Calculated properties

r²SCAN predicts that La4RhGa12 (Im-3m) has a ħω_p of 3.72 eV, an rms band velocity at the Fermi level of 5.82 ×10⁵ m/s and a ρλ of 22.1 ×10⁻¹⁶ Ω m².

r²SCAN predicts that Y2ZnO4 (Fd-3m) has an E_form of -3.04 eV atom⁻¹.